Computed values

Formula, Space group, Theory, Remark, Formation energy [eV per atom]
PdBaSbO6, P312, rMS-RPBEl, -, -1.26
AgPtBa6, Amm2, LDA, doubtful: it relaxed to a cell whose proportions differ from the given one's by over 8%, -0.28
V2YLaO8, I-4m2, HSE06, -, -3.15
Zn3SnMgO5, Imm2, SOGGA, -, -1.51
Ru2BaSiP, I4mm, mBEEF, -, -0.78
In2Ba3O6, I4/mmm, vdW-DF-C09, doubtful: it includes the strain energy of another functional's geometry, -2.44
Mo2AuC, R3m, r2SCAN+SOC, -, 0.01
CoRu7, Fm-3m, HSE06, -, 0.30
Al5As2Sb3, I-4m2, r²SCAN, -, -0.38
V2In2N, R-3m, MACE-MPA-0 (machine-learned potential), -, -0.43
Ag2LiPd3O6, P2/m, LDA, -, -0.87
Fr3CsCuBr3, Amm2, vdW-DF2, -, -1.50
Y2CaSbN, P4/mmm, r2SCAN+SOC, -, -1.20
GaRbBr2Cl, P-1, r²SCAN, -, -1.59
Ag2ScSb, P4/mmm, PET-OMAD-S (machine-learned potential), -, -0.40
CoNi2Si6, P-3m1, SCAN, -, -0.41
PbZr2Ba3O9, P-3m1, r2SCAN+rVV10, -, -3.12
CuAg2SiS4, I-4, HSE06, -, -0.38
Bi3Pb2K4Sb, Cm, optB86b-vdW, doubtful: it includes the strain energy of another functional's geometry, -0.20
Ga2Si2O7, C2/m, optB88-vdW, -, -2.51
TaZr3Ti2N6, P-3m1, PBEsol, -, -1.76
Ga2Al3CuO8, Imm2, r²SCAN, -, -2.45
Ni5InTe, P4/mmm, r2SCAN+rVV10, -, -0.03
BeMgSe2, P-4m2, PBEsol, -, -0.94